crystal; space group; system; method; result
LaMnCuGe2; No. 119; -; DFT (r2SCAN); "optical reflectivity R at 450 nm 48 %; optical reflectivity R at 550 nm 48 %; optical reflectivity R at 633 nm 49 %; optical reflectivity R at 650 nm 49 %"
CsY(SO4)2; No. 147; -; r2SCAN shifted to the HSE06 gap; "real part of the refractive index at 589 nm with the electric field perpendicular to c 1.56; index of refraction for c-polarized light (589 nm) 1.57"
Y8Ge5Sb; No. 82; -; DFT (r2SCAN); "logarithmic volume derivative of the magnetic moment 4.55; bulk modulus 69.8 GPa"
Ni6Ir2Si; No. 12; Mössbauer signal from 193Ir nuclei; DFT (r2SCAN); Ir Mössbauer isomer shift with respect to iridium metal 0.39 mm/s
Ag3VS4; No. 215; -; r2SCAN+rVV10; "me* (DOS) 13 m0; conduction-band effective DOS at 300 K 1.2e+21 cm⁻³; ΔE to next CB 0.00 eV; valence-band hole effective mass 0.77 m0; hole density-of-states effective mass 2.0 m0; effective density of states in the valence band at 300 K 7.2e+19 cm⁻³"
Ba2Mg5Zn5; No. 47; -; DFT (r2SCAN); D(EF) 0.55 per eV per atom
Mg4IrPt3; No. 123; -; DFT (r2SCAN); "average Bader volume of Mg 4.9 Å³; average Bader volume of Ir 25.7 Å³; average Bader volume of Pt 25.3 Å³"
RbEuBeF6; No. 11; -; DFT (r2SCAN); volume 14.2 Å3/atom
BaAu2O2; No. 141; -; r2SCAN shifted to the HSE06 gap; "real part of the refractive index at 589 nm with the electric field perpendicular to c 2.58; index of refraction for c-polarized light (589 nm) 2.56"
Tl2SeS4; No. 12; -; r2SCAN+rVV10; "convex hull distance ΔE_hull 31 meV/atom; cohesive energy 2.99 eV/atom; ρ 5.89 g/cm^3; formation energy E_f calculated with spin–orbit coupling (SOC) -0.132 eV/atom"
PtN2Se2; No. 12; -; r2SCAN+rVV10 shifted to the HSE06 gap; "zero-frequency electronic refractive index 2.91; optical dielectric constant 8.47; 589 nm refractive index 3.98; long-wavelength Δn 0.689; Δn(589 nm) 1.578; photon energy hν at the 1 per micron onset of direct absorption 2.25 eV"
CrPd2Pt; No. 123; -; DFT (r2SCAN); volume 14.8 Å3/atom
Mg2Ir3PtSn4; No. 115; -; DFT (r2SCAN); "real part of the dielectric function at 633 nm -0.88; optical dielectric constant (imaginary part, 633 nm) 23"
RuPtCuSi; No. 216; -; DFT (r2SCAN); "mean Bader effective charge QB of Ru -0.31 e; mean Bader effective charge QB of Pt -0.94 e; mean Bader effective charge QB of Cu 0.31 e; mean Bader effective charge QB of Si 0.94 e"
Rb3CaGe2Cl9; No. 164; -; r2SCAN+rVV10; "zz component of the Ca electric-field-gradient tensor in its principal axis system -0.054 ×10²¹ V/m²; η of the EFG at Ca 0.00; absolute value of eQV_zz/h at the calcium nucleus 0.054 MHz; position of the highest-frequency peak in the calcium NQR spectrum 0.011 MHz; zz component of the Ge electric-field-gradient tensor in its principal axis system 0.122 ×10²¹ V/m²; η of the EFG at Ge 0.00"
Rb2KLaCl6; No. 14; -; r2SCAN + spin-orbit coupling; "spin-orbit-induced spin splitting in the valence band 0.00 meV; spin-splitting coefficient αVB 0.00 eV Å; SOC-induced conduction-band spin splitting 0.00 meV; spin-splitting parameter α of the conduction band 0.00 eV Å"